Task: estimate the HSE06-D3(BJ)//r2SCAN+rVV10 result for the reaction Zr* + 4 F* + CH4(g) → Zr vacancy + ZrF3(CH3)(g) + HF(g) at a top Zr atom (originally bonded to 6 F) on (-111) surface of β-ZrF4 (lateral cell area of 1.80 nm²) (remark: r2SCAN+rVV10 missed its lab check on which materials etch).
Answer: overall reaction energy per atom removed 4.68 eV

Q: What does HSE06-D3(BJ)//r2SCAN+rVV10 give for the reaction Y* + 3 HCOOH(g) → Y vacancy holding 3 H + Y(HCOO)3(g) at a top Y atom (originally bonded to 5 O) on clean Y2O3(111) surface of the bixbyite phase (lateral cell area of 1.94 nm²) (remark: r2SCAN+rVV10 missed its lab check on which materials etch)?
A: The overall reaction energy per atom removed is -0.71 eV.

Q: What does HSE06-D3(BJ)//r2SCAN+rVV10 give for the reaction Hf* + 4 F* + THF(g) → Hf vacancy + HfF4(THF)(g) at a top Hf atom (originally bonded to 6 F) on HfF4(100) (1.52 nm² cell) (remark: not checked against measurements)?
A: The overall reaction energy per atom removed is 2.26 eV.

Q: What does rev-vdW-DF2//r2SCAN+rVV10 give for the etch reaction HfF4(s) + 3 CF3COOH(g) → HfF(CF3COO)3(g) + 3 HF(g) of bulk HfF4 [C2/c] (remark: only r2SCAN+rVV10 has a lab check's verdict)?
A: The overall reaction energy per atom removed is 2.64 eV.

Task: estimate the ωB97M-V//r2SCAN+rVV10 result for the etch reaction CoCl2(s) + 2 pyridine(g) → CoCl2(py)2(g) (py = pyridine) of bulk CoCl2 [R-3m] (remark: only r2SCAN+rVV10 has a lab check's verdict).
Answer: overall reaction energy per atom removed -0.20 eV

Task: estimate the HSE06-D3(BJ)//r2SCAN+rVV10 result for the etch reaction 1/2 Al2O3(s) + 3 CH3COOH(g) → Al(CH3COO)3(g) + 1.5 H2O(g) of bulk crystalline Al2O3 [R-3c] (remark: only r2SCAN+rVV10 has a lab check's verdict).
Answer: overall reaction energy per atom removed 0.71 eV

Task: estimate the rev-vdW-DF2//r2SCAN+rVV10 result for the reaction In* + 3 F* + 3 SiBr4(g) → In vacancy + InBr3(g) + 3 SiFBr3(g) at a top In atom (originally bonded to 3 O and 3 F) on F-terminated bixbyite In2O3(111) (3.4 F nm⁻²) (lateral cell area of 1.78 nm²) (remark: r2SCAN+rVV10 missed its lab check on which materials etch).
Answer: overall reaction energy per atom removed 1.70 eV

Task: estimate the rev-vdW-DF2//r2SCAN+rVV10 result for the reaction Ga* + 3 F* + 3 HI(g) → Ga vacancy + GaI3(g) + 3 HF(g) at a top Ga atom (originally bonded to 3 F and 2 O) on fluorine-passivated β-Ga2O3(010) with 11.6 fluorine atoms per nm² (lateral cell area of 1.37 nm²) (remark: r2SCAN+rVV10 missed its lab check on which materials etch; the surface is metastable, as it has a lower form).
Answer: overall reaction energy per atom removed 2.28 eV

Q: What does rev-vdW-DF2//r2SCAN+rVV10 give for the reaction Al* + 3 F* + 3 HCOOH(g) → Al vacancy + Al(HCOO)3(g) + 3 HF(g) at a top Al atom (originally bonded to 4 F and 2 O) on non-crystalline AlOF (on a reconstructed surface, cell area 1.39 nm²) (remark: r2SCAN+rVV10 missed its lab check on which materials etch; one site of one small amorphous model)?
A: The overall reaction energy per atom removed is 4.68 eV.

Q: What does ωB97M-V//r2SCAN+rVV10 give for the reaction Al* + 3 F* + 3 Ga(NMe2)3(g) → Al vacancy + Al(NMe2)3(g) + 3 GaF(NMe2)2(g) at a top Al atom (originally bonded to 5 F) on α-AlF3(01-12) at its fivefold site (1.92 nm² cell) (remark: r2SCAN+rVV10 missed its lab check on which materials etch)?
A: The overall reaction energy per atom removed is 6.45 eV.

Q: What does RPBE//r2SCAN+rVV10 give for the reaction Ti* + 4 F* + Hhfac(g) → Ti vacancy + TiF3(hfac)(g) + HF(g) at a top Ti atom (originally bonded to 4 O and 2 F) on anatase TiO2(101) covered with 10.3 F per nm² (lateral cell area of 1.16 nm²) (remark: r2SCAN+rVV10 missed its lab check on which materials etch)?
A: The overall reaction energy per atom removed is 1.64 eV.

Task: estimate the rev-vdW-DF2//r2SCAN+rVV10 result for the etch reaction SnF4(s) + HI(g) → SnF3I(g) + HF(g) of bulk crystalline SnF4 [I4/mmm] (remark: only r2SCAN+rVV10 has a lab check's verdict).
Answer: overall reaction energy per atom removed 0.71 eV

Task: estimate the r2SCAN+rVV10 result for the reaction Hf* + 4 F* + HCOOH(g) → Hf vacancy + HfF3(HCOO)(g) + HF(g) at a top Hf atom (originally bonded to already come out onto the surface, 6.3 Å from its site, and has 6 F) on fluorinated m-HfO2(-111) with 18.3 F/nm² (on a reconstructed surface, cell area 1.31 nm²) (remark: this method missed its lab check on which materials etch; the surface has many rebuilt forms, and lower ones may exist; the surface is metastable, as it has a lower form).
Answer: overall reaction energy per atom removed 3.03 eV

Q: What does ωB97M-V//r2SCAN+rVV10 give for the etch reaction ScF3(s) + 2 CO(g) → ScF3(CO)2(g) of bulk ScF3 [Pm-3m] (remark: only r2SCAN+rVV10 has a lab check's verdict)?
A: The overall reaction energy per atom removed is 2.77 eV.

Task: estimate the ωB97M-V//r2SCAN+rVV10 result for the reaction Zr* + 4 F* + 3 SiCl4(g) → Zr vacancy + ZrFCl3(g) + 3 SiFCl3(g) at a top Zr atom (originally bonded to already come out onto the surface, 6.4 Å from its site, and has 6 F) on fluorinated m-ZrO2(-111) with 18.0 F/nm² (on a reconstructed surface, cell area 1.33 nm²) (remark: r2SCAN+rVV10 missed its lab check on which materials etch; the surface has many rebuilt forms, and lower ones may exist; the surface is metastable, as it has a lower form).
Answer: overall reaction energy per atom removed 1.63 eV

Q: What does HSE06-D3(BJ)//r2SCAN+rVV10 give for the reaction Zn* + 2 F* + 2 H(Me2amd)(g) → Zn vacancy + Zn(Me2amd)2(g) + 2 HF(g) (Me2amd = N,N'-dimethylacetamidinate) at a top Zn atom (originally bonded to 4 F and 1 O) on fluorinated (10-10) facet of wurtzite-phase ZnO carrying 11.9 F per square nanometre (lateral cell area of 1.34 nm²) (remark: r2SCAN+rVV10 missed its lab check on which materials etch; the surface is metastable, as it has a lower form)?
A: The overall reaction energy per atom removed is 2.45 eV.

Task: estimate the RPBE//r2SCAN+rVV10 result for the reaction Mg* + 2 Cl* + HI(g) → Mg vacancy + MgClI(g) + HCl(g) at a top Mg atom (originally bonded to 5 Cl) on (10-14) MgCl2 surface (lateral cell area of 1.56 nm²) (remark: r2SCAN+rVV10 missed its lab check on which materials etch).
Answer: overall reaction energy per atom removed 1.91 eV

Q: What does ωB97M-V//r2SCAN+rVV10 give for the reaction In* + 3 F* + HI(g) → In vacancy + InF2I(g) + HF(g) at a top In atom (originally bonded to 6 F) on (01-12) InF3 surface (lateral cell area of 1.17 nm²) (remark: r2SCAN+rVV10 missed its lab check on which materials etch)?
A: The overall reaction energy per atom removed is 3.83 eV.

Task: estimate the rev-vdW-DF2//r2SCAN+rVV10 result for the reaction Ru* + 3 HCOOH(g) → Ru(HCOO)3(g) + 1.5 H2(g) at the added Ru atom (originally bonded to 3 Ru) on Ru(0001) with one atom added on the surface (lateral cell area of 1.57 nm²) (remark: not checked against measurements; its electronic state is in doubt).
Answer: overall reaction energy per atom removed 0.89 eV

Q: What does ωB97M-V//r2SCAN+rVV10 give for the etch reaction NiCl2(s) + 2 N2H4(g) → NiCl2(N2H4)2(g) of bulk crystalline NiCl2 [R-3m] (remark: only r2SCAN+rVV10 has a lab check's verdict; another spin state is close in energy)?
A: The overall reaction energy per atom removed is 0.09 eV.

Task: estimate the r2SCAN+rVV10 result for the reaction Ga* + 3 F* + 3 Hhfac(g) → Ga vacancy + Ga(hfac)3(g) + 3 HF(g) at a top Ga atom (originally bonded to 5 F) on GaF3(01-12) at its fivefold site (lateral cell area of 2.01 nm²) (remark: this method missed its lab check on which materials etch).
Answer: overall reaction energy per atom removed 3.16 eV

Task: estimate the HSE06-D3(BJ)//r2SCAN+rVV10 result for the reaction Zn* + 2 F* + 2 H2(g) → Zn vacancy + ZnH2(g) + 2 HF(g) at a top Zn atom (originally bonded to 5 F) on (110) ZnF2 surface (lateral cell area of 1.65 nm²) (remark: r2SCAN+rVV10 missed its lab check on which materials etch).
Answer: overall reaction energy per atom removed 4.38 eV

Q: What does ωB97M-V//r2SCAN+rVV10 give for the etch reaction SrF2(s) + 2 H2(g) → SrH2(g) + 2 HF(g) of bulk SrF2 [Fm-3m] (remark: only r2SCAN+rVV10 has a lab check's verdict)?
A: The overall reaction energy per atom removed is 9.01 eV.

Q: What does HSE06-D3(BJ)//r2SCAN+rVV10 give for the etch reaction LaF3(s) + 2 pyridine(g) → LaF3(py)2(g) (py = pyridine) of bulk crystalline LaF3 [P-3c1] (remark: only r2SCAN+rVV10 has a lab check's verdict)?
A: The overall reaction energy per atom removed is 2.44 eV.